DFT results

## ZrMnCuS4 [Imma, no. 74], substitutional Te on the S site (Te_S) (next to 1 Cu, 1 Mn and 2 Zr), 1 in 16
DFT-r2SCAN results
ΔE_sub: 1.40 eV